Calculated properties

Within DFT-r2SCAN, tetragonal magnesium ruthenium silicide (MgRu3Si2) (#123) is found to have a computed band-gap energy of 0.0 eV.

Within DFT-HSE06, K2NaAlF6 (Fm-3m) is found to have a computed band-gap energy of 9.5 eV.

Within DFT-HSE06, orthorhombic potassium sodium neptunium oxide (KNa2NpO5) (#71) is found to have a computed band-gap energy of 3.2 eV.

Within DFT-HSE06, monoclinic manganese scandium bromide (MnScBr6) (#12) is found to have a computed band-gap energy of 0.5 eV.

tetragonal mercury beryllium selenide (HgBeSe2) (#122) was studied in DFT-HSE06, where its computed band-gap energy equals 1.9 eV.

NaCoF6 (R-3m) was studied in DFT-HSE06, where its computed band-gap energy equals 2.7 eV.

Within DFT-HSE06, vacancy-ordered double perovskite Tl2ZrCl6 (Fm-3m) is found to have a computed band-gap energy of 4.5 eV.

Within DFT-HSE06, FrScPo2 (P63/mmc) is found to have a computed band-gap energy of 1.3 eV.

Within DFT-r2SCAN, tetragonal Ce-Ga-Al compound CeGa2Al2 (#139) is found to have a computed band-gap energy of 0.0 eV. Experiment gives it a band gap of 0 eV (a metal, no gap).

orthorhombic barium terbium oxide (BaTb2O4) (#62) was studied in DFT-HSE06 (remark: 4f levels left out), where its computed band-gap energy equals 4.7 eV.

Within DFT-HSE06, AuSbTe (P3m1) is found to have a computed band-gap energy of 0.0 eV.

rhombohedral sodium erbium sulfide (NaErS2) (#166) was studied in DFT-HSE06 (remark: 4f levels left out), where its computed band-gap energy equals 3.2 eV.

Within DFT-r2SCAN, rhombohedral bismuth ruthenium fluoride (BiRuF6) (#148) is found to have a computed band-gap energy of 0.8 eV.

Within DFT-HSE06, rhombohedral sodium lithium chromium chloride (Na2LiCrCl6) (#146) is found to have a computed band-gap energy of 4.0 eV.

orthorhombic rubidium lithium arsenide (Rb2LiAs) (#63) was studied in DFT-HSE06, where its computed band-gap energy equals 1.3 eV.

KLiSrBr4 (P21/m) was studied in DFT-HSE06, where its computed band-gap energy equals 5.4 eV.

Within DFT-r2SCAN, orthorhombic tungsten rhodium boride (W2RhB2) (#71) is found to have a computed band-gap energy of 0.0 eV.

SrGeN2 (C2/c) was studied in DFT-HSE06, where its computed band-gap energy equals 3.6 eV.

orthorhombic rhodium aluminum silicide (Rh5Al2Si) (#55) was studied in DFT-r2SCAN, where its computed band-gap energy equals 0.0 eV.

YCoAsH (P4/nmm) was studied in DFT-HSE06, where its computed band-gap energy equals 0.0 eV.

tetragonal AlVSbO6 (#102) was studied in DFT-HSE06, where its computed band-gap energy equals 3.1 eV.

trigonal thallium silver manganese chloride (Tl3AgMn2Cl8) (#164) was studied in DFT-HSE06, where its computed band-gap energy equals 4.2 eV.

tetragonal Y-Pd-Pt-Ga compound Y2Pd3PtGa4 (#115) was studied in DFT-r2SCAN, where its computed band-gap energy equals 0.0 eV.

Lu2Ru2O7 (Fd-3m) was studied in DFT-HSE06, where its computed band-gap energy equals 1.6 eV.

cubic francium copper americium chloride (Fr2CuAmCl6) (#225) was studied in DFT-HSE06, where its computed band-gap energy equals 1.2 eV.

monoclinic francium cadmium oxide (Fr2Cd2O3) (#12) was studied in DFT-r2SCAN, where its computed band-gap energy equals 1.2 eV.

Within DFT-HSE06, KLiMn2Si4O12 (C2/m) is found to have a computed band-gap energy of 4.3 eV.

monoclinic francium iron chloride (Fr3Fe2Cl8) (#12) was studied in DFT-HSE06, where its computed band-gap energy equals 0.0 eV.

Within DFT-HSE06, Ba3SnTe4 (P4/mmm) is found to have a computed band-gap energy of 1.4 eV.

EuHfF7 (P21) was studied in DFT-HSE06, where its computed band-gap energy equals 5.1 eV.

Within DFT-HSE06, monoclinic cesium samarium holmium telluride (Cs3Sm2HoTe6) (#12) (remark: 4f levels left out) is found to have a computed band-gap energy of 1.9 eV.

monoclinic gallium titanium fluoride (Ga2TiF8) (#12) was studied in DFT-HSE06, where its computed band-gap energy equals 3.2 eV.